According to CCSD(T)//ωB97X-D3(BJ), the gas-phase silylation reaction AlH(CH₃)₂ + SiH₄ → AlH(SiH₃)(CH₃) + CH₄ (remark: not checked against measurements) has an activation enthalpy at 298 K (from separated reactants, singlet path) of 136.4 kJ/mol. At the B3LYP-D4/C-PCM level, the sixth transition state in the aqueous cleavage of the Si-N bond of Si(NH2)2F-NHSiH3 (a cluster model of silicon nitride) by H3PO4 (6 further explicit waters, etchant at 1 mol/L, associative path; at this point: Si-N breaks) shows a Si-N distance (bond to the leaving group) of 3.010 Å and a magnitude of the imaginary frequency of 48 cm-1. According to ωB97M-V/SMD//B3LYP-D4 with 12 explicit outer waters, the aqueous-phase conversion of [Ge(OH)₅]⁻ to [Ge(C₂H₃O₂)(OH)₄]⁻ by C₂H₄O₂ with release of H₂O (ligand, in any protonation state: acetate) (remark: not checked against measurements, and ωB97M-V/SMD's mean absolute error on binding constants is 1.8 log units) has a log10 of the equilibrium constant at 25 °C of 4.1 and a standard Gibbs energy of reaction at 25 °C of -23.4 kJ/mol. At the r2SCAN level, an O atom (bonded to 1 In and 3 Zn; 3.52 Å from the defect) at an O vacancy holding one H (charge -1; as H on metal; the missing O was bonded to 1 In, 1 Ga and 1 Zn; nearest metals In at 1.6 Å, Ga at 1.7 Å, Zn at 2.5 Å, Zn at 2.7 Å and Ga at 3.7 Å) in amorphous InGaZnO4 (remark: not checked against measurements; a learned potential made the glass; metals trap two of the electrons, and in HSE06 such forms are almost never as stable as charge +1; without the cell's charged background, about 0.2 eV higher per unit of positive charge; with the core hole its sign may differ) shows an initial-state O 1s binding-energy shift (relative to its element's mean in the defect-free film) of -0.54 eV and an initial-state O 1s binding-energy shift (relative to the same atom without the defect) of -0.08 eV. At the r2SCAN+rVV10 level, Ru_1 on clean NiAl(110) (remark: this method missed its lab check on metal adatoms) shows an adsorption energy from the free atom (negative if bound) of -4.544 eV. According to PBEsol, rutile TiO2 with 1 N for O and 1 interstitial H in 8 formula units (lowest arrangement found, stress-free, space group Cm, the ideal rutile cell's axes a ≤ b, single domain at 0 K and fixed strain) (remark: the same calculation in r2SCAN+rVV10 missed its lab check; the cell is polar, so this may be a frozen ferroelectric's response; its symmetry isn't settled; undoped rutile TiO2 comes out much too soft) has a permittivity between fields of ±1 MV/cm (along c) of 331, a polarization induced by 1 MV/cm (along c) of 29.25 μC/cm² and an energy density stored at 1 MV/cm (along c) of 13.24 J/cm³. At the PBEsol level, a perovskite cell of 8 SrTiO₃ units with 4 of its strontium atoms replaced by calcium (one quasi-random cell, (001) film clamped to the lattice of SrVO3, space group Pm, pseudocubic axes a ≤ b, single domain at 0 K and fixed strain) (remark: the same calculation in r2SCAN+rVV10 missed its lab check; the perovskite cell's tilts and polarity may come from its cation order; for one orientation of the dopants; the cell is polar, so this may be a frozen ferroelectric's response; r2SCAN+rVV10 missed a lab check of how strain shifts anatase's soft mode; omits the quantum motion that keeps real SrTiO3 non-polar) shows a polarization induced by 1 MV/cm (normal to the film, in the softer sense) of 5.24 μC/cm² and an energy density stored at 1 MV/cm (normal to the film, in the softer sense) of 2.79 J/cm³. At the rev-vdW-DF2 level, atomic nitrogen on Ta(110) (most favorable site, 1.6 N atoms nm⁻²) shows a largest displacement of a host atom of 0.36 Å and a strain energy of the host lattice of 0.60 eV. At the transition-state theory on optB88-vdW//r2SCAN+rVV10 level, RuO4 adsorbed on a full inhibitor layer of HCOOH (bound by HCOOH → CHO2* + ½ H2; 5.6 per nm²) on clean TiN (100) facet (slab cell with a surface area of 1.78 nm²) (remark: not checked against measurements; its electronic state is in doubt; the adsorbed precursor is ionized, so this holds only at about one per cell; with estimated vibrations) shows a Arrhenius activation energy of molecular desorption (250 °C) of 0.78 eV, a log10 of the rate constant of molecular desorption in s⁻¹ (150 °C) of 6.1, a log10 of the rate constant of molecular desorption in s⁻¹ (250 °C) of 7.9 and a log10 of the rate constant of molecular desorption in s⁻¹ (350 °C) of 9.1. According to r2SCAN + T-matrix and Boltzmann transport, hydrogen at the oxygen position in cassiterite (SnO₂) (defects of charge +1 at 1×10²⁰ cm⁻³, no scattering by free electrons or holes, mean over crystal directions) (remark: this method missed its lab check on dopants that give free carriers; the defect's scattering is probably a little low; rough, as a distortion around the defect is nearly unstable) has a reduction of the lattice thermal conductivity at 300 K of 34 % and an added thermal resistivity at 300 K of 11 m K/kW. At the r2SCAN level, the (104) symmetric tilt grain boundary with tilt axis [010] in C11b MoSi₂ shows a radius of the largest interstitial hole, to the nearest nucleus of 2.10 Å. At the transition-state theory on rev-vdW-DF2//r2SCAN+rVV10 level, the reaction RuO4 → RuO4* (between the inhibitors) at a full inhibitor layer of trichloro(propyl)silane (bound by Si(nPr)Cl3 → SiC3H7Cl2* + Cl*; 2.0 per nm²) on Cu (111), bare (cell footprint 1.48 nm², gas pressure set to 10 Pa) (remark: not checked against measurements; from a constrained structure, not a true saddle; the inhibitors move aside, over an unknown barrier; the top may be a constrained point on the way into the layer; with estimated vibrations) shows a log10 of the rate constant of the reaction from the adsorbed state in s⁻¹ (250 °C) of 8.7. According to r2SCAN+rVV10, one HF molecule in hydrogenated amorphous silicon, with 10% H (modelled as H12Si108) (at one cell's bottleneck, in a ring of 10 Si atoms, centred 2.02 Å from the nearest atom of the undisturbed glass, closest contact H to Si 2.22 Å, at the transition state) (remark: a learned potential made the glass; bonds of the glass change; for the intact gas, which may also react with the glass; another electronic state may be lower; one of the path's saddles is unconfirmed, so the barrier may be too low) has a Bader charge of the molecule of -0.18 e, a bond length in the molecule of 0.970 Å, a largest displacement of an atom of the glass of 1.02 Å and a strain energy of the glass of 1.78 eV. According to ωB97M-V/SMD//B3LYP-D4, the aqueous cleavage of the Sn-O bond of Sn(OH)3-OGa(OH)2(H2O) (a cluster model of an oxide of In, Ga, Zn or Sn, such as IGZO or ITO) by OH⁻ (with 3 extra water molecules treated explicitly, 1 mol L⁻¹ etchant, via hydrolysis) (remark: this method missed its lab check; the change with temperature is unreliable; the metal has fewer neighbors than in many solids, so may react far more easily than its film; the metal may hold too few waters; ωB97M-V's barriers on metals are below measured ones; forms with a further bridge, which can be much lower, were left out) has a Gibbs energy barrier at 80 °C (largest rise from the reactants or any minimum reached first) of 47.1 kJ/mol and a log10 of the Eyring rate per bond in s⁻¹ (80 °C, 1 mol/L of etchant) of 5.9. According to LAK ΔSCF on r2SCAN geometries, an In atom (with a share of the trapped electrons; neighbours O at 2.05, 2.14, 2.15 and 2.37 Å; nearest metal In at 2.82 Å; 5.1 Å from the defect) at interstitial H (charge -1; as a hydroxyl; nearest metals Zn at 2.3 Å, In at 2.4 Å, In at 2.7 Å, In at 2.8 Å and In at 3.0 Å) in amorphous In-Ga-Zn oxide (In:Ga:Zn = 3:1:2) (remark: not checked against measurements; a learned potential made the glass; metals trap two of the electrons, and in HSE06 such forms are almost never as stable as charge +1; includes a lasting rearrangement of the glass; without the cell's charged background, about 0.2 eV higher per unit of positive charge) has a core-level In 3d binding-energy shift (relative to its element's mean in the defect-free film) of -0.38 eV. At the ωB97M(2)//PBE0-D3(BJ) level, the gas-phase reaction GaH2(OSiMe3) → GaH2 + OSiMe3 (remark: not checked against measurements) shows a bond dissociation enthalpy at 298 K of 471.8 kJ/mol. According to transition-state theory on ωB97M-V//r2SCAN+rVV10, the reaction O-GaEt2* + H2O → O-GaEt(OH)* + C2H6 (co-reactant's ligand exchange; following O-H* + GaEt3 → O-GaEt2* + C2H6; the grafted Ga is bonded to one O and one OH of the surface) on hydroxylated β-Ga₂O₃(010) with 5.8 terminal and 5.8 bridging OH/nm² (lateral cell area of 1.37 nm²) (remark: r2SCAN+rVV10 missed its lab check on barriers; a higher saddle may lie on the way; a lower path may exist; the barrier may be largely the molecule's release from another site) has a log10 of the rate of crossing the barrier in s⁻¹ (from the gas at 1 Torr, per free site, 100 °C) of -6.8, a log10 of the rate of crossing the barrier in s⁻¹ (from the gas at 1 Torr, per free site, 200 °C) of -5.0, a log10 of the rate of crossing the barrier in s⁻¹ (from the gas at 1 Torr, per free site, 300 °C) of -3.8, a log10 of the rate of crossing the barrier in s⁻¹ (from the gas at 1 Torr, per free site, 400 °C) of -2.9, a log10 of the rate constant of crossing the barrier in s⁻¹ (from the adsorbed state, 100 °C) of -6.5 and a log10 of the rate constant of crossing the barrier in s⁻¹ (from the adsorbed state, 200 °C) of -2.4. According to HSE06-D3(BJ)//r2SCAN+rVV10, the reaction ZrCl3* + F* + SiCl4(g) → ZrCl4* + SiFCl3(g) at a top Zr atom (originally bonded to 6 F) on amorphous ZrF₄ model (A = 1.39 nm² per surface cell) (remark: not checked against measurements; a state may be metastable; one site of one small amorphous model) has a reaction energy of the ligand's uptake of 0.14 eV. According to B3LYP-D4/C-PCM, the third transition state in the aqueous cleavage of the Si-O bond of Si(OH)3-OHf(OH)3 (a cluster model of a silicate of Hf) by acid hydrolysis with H3O⁺ (3 further explicit waters, etchant at 1 mol/L, associative path; at this point: Si-O breaks) has a Si-O distance (bond to the leaving group) of 2.289 Å and a magnitude of the imaginary frequency of 160 cm-1. According to LC-ωPBE-D3(BJ)/SMD//B3LYP-D4, the breaking of the Si-Si bond by OH⁻ in aqueous solution (silicon below its native oxide modeled as the cluster Si(OSiH₃)₂(SiH₃)-SiH₃) (3 additional explicit H₂O, etchant at 1 mol L⁻¹, associative reaction path) (remark: this method missed its lab check; rough, as its top isn't a saddle) has a Gibbs energy barrier at 25 °C (largest rise from the reactants or any minimum reached first) of 40.9 kJ/mol and a log10 of the Eyring rate per bond in s⁻¹ (25 °C, 1 mol/L of etchant) of 5.6. According to harmonic transition-state theory on r2SCAN+rVV10//rev-vdW-DF2, the reaction H₂* + O* → OH* + H* on Ru(0001) (remark: the same calculation in rev-vdW-DF2 missed its lab check on barriers) has a log10 of the forward rate constant in s⁻¹ (200 °C, per site at unit coverages) of -0.6, a log10 of the forward rate constant in s⁻¹ (300 °C, per site at unit coverages) of 1.7, a log10 of the forward rate constant in s⁻¹ (400 °C, per site at unit coverages) of 3.3 and a log10 of the backward rate constant in s⁻¹ (300 °C, per site at unit coverages) of 3.1. At the r2SCAN+rVV10 level, the reaction Si-O + HCl → Si-Cl + H-O of one molecule with one Si-O bond in amorphous SiO2 (at one 1.63 Å bond picked for a low product, with the attacked Si bonded to 4 O, and the leaving O to 2 Si at an angle of 143° to the bond) (remark: barely checked against measurements; a learned potential made the glass; probably about 0.2 eV too low, to judge by coupled cluster on molecules) shows a transition-state energy (relative to the free gas and the empty glass) of 0.91 eV and an activation barrier (from the molecule's lowest state beside the bond) of 1.38 eV. According to LDA on r2SCAN+rVV10 geometries, a free-standing (111) film of 8 cation layers cut from polar orthorhombic (Pca21) Hf0.5Zr0.5O2 (polar axis c, Hf and Zr in alternate planes, with 4 H2O taken up on each face and 1 × (H⁺ taken off on the positive face and H⁺ added on the negative face) per 45 Å² cell) (remark: not checked against measurements) has a surface energy (mean of both faces, relative to the crystal and free H2O at 0 K) of -0.74 J/m2, an energy relative to the bulk monoclinic (P21/c) phase and free H2O at 0 K of -87.1 meV per cation, an energy of the crystal that it was cut from relative to the bulk monoclinic (P21/c) phase of 43.3 meV per cation and an energy change from the bare film (per cell, taking up H2O, negative if favorable) of -13.715 eV. At the r2SCAN+rVV10 level, a freestanding HfO₂ membrane with (011) faces and 8 cation layers, derived from the monoclinic P21/c polymorph (3 HCl adsorbed on each surface per 37 Å² cell) (remark: not checked against measurements) shows a mean cation Bader charge in cation layer 1 (counted from the surface, mean of both faces) of 2.62 e, a mean cation Bader charge in cation layer 2 (counted from the surface, mean of both faces) of 2.66 e, a mean cation Bader charge in cation layer 3 (counted from the surface, mean of both faces) of 2.65 e and a mean cation Bader charge in cation layer 4 (counted from the surface, mean of both faces) of 2.65 e.